Computed values

Within r2SCAN+rVV10 with HSE06 band edges, PtTeSe on PdS2 is found to have a conduction band offset (PtTeSe relative to PdS2) of -0.446 eV. Within r2SCAN+rVV10 with HSE06 band edges, a ZrSSe/MoSSe van der Waals heterostructure is found to have a conduction band offset (ZrSSe relative to MoSSe) of -1.254 eV. Within r2SCAN+rVV10 with HSE06 band edges, a MoxW1−xS2 (x = 0.25)/SiH van der Waals heterostructure is found to have a conduction band offset (Mo0.25W0.75S2 relative to SiH) of -1.283 eV. WSe2 on MoSe2 was studied in r2SCAN+rVV10 with HSE06 band edges, where its conduction band offset (WSe2 relative to MoSe2) equals 0.276 eV. a WSi2N4/phosphorene van der Waals heterostructure was studied in r2SCAN+rVV10 with HSE06 band edges, where its conduction band offset (WSi2N4 relative to phosphorene) equals 0.851 eV. a WTeSe/WS2 van der Waals heterostructure was studied in r2SCAN+rVV10 with HSE06 band edges, where its conduction band offset (WTeSe relative to WS2) equals -0.100 eV. Within r2SCAN+rVV10 with HSE06 band edges, an arsenene/MoS2 van der Waals heterostructure is found to have a conduction band offset (arsenene relative to MoS2) of 0.565 eV. a WS2/Sb2Te2Se van der Waals heterostructure was studied in r2SCAN+rVV10 with HSE06 band edges, where its conduction band offset (WS2 relative to Sb2Te2Se) equals 0.645 eV. Within r2SCAN+rVV10 with HSE06 band edges, a GaGeTe/SnS van der Waals heterostructure is found to have a conduction band offset (GaGeTe relative to SnS) of -0.824 eV. a PtTe2/MoxW1−xS2 (x = 0.75) van der Waals heterostructure was studied in r2SCAN+rVV10 with HSE06 band edges, where its conduction band offset (PtTe2 relative to Mo0.75W0.25S2) equals 0.084 eV. a SnSe2/SnS2 van der Waals heterostructure was studied in r2SCAN+rVV10 with HSE06 band edges, where its conduction band offset (SnSe2 relative to SnS2) equals -0.135 eV. Within r2SCAN+rVV10 with HSE06 band edges, a PtSTe/WSe2 van der Waals heterostructure is found to have a conduction band offset (PtSTe relative to WSe2) of -0.240 eV. a MoTe2/ZrS3 van der Waals heterostructure was studied in r2SCAN+rVV10 with HSE06 band edges, where its conduction band offset (MoTe2 relative to ZrS3) equals 0.856 eV. a ZrNI/ZrSSe van der Waals heterostructure was studied in r2SCAN+rVV10 with HSE06 band edges, where its conduction band offset (ZrNI relative to ZrSSe) equals 0.711 eV. Within r2SCAN+rVV10 with HSE06 band edges, a SnS2/PtSSe van der Waals heterostructure is found to have a conduction band offset (SnS2 relative to PtSSe) of -1.039 eV. Within r2SCAN+rVV10 with HSE06 band edges, a MoSTe/PdSe2 van der Waals heterostructure is found to have a conduction band offset (MoSTe relative to PdSe2) of 0.349 eV.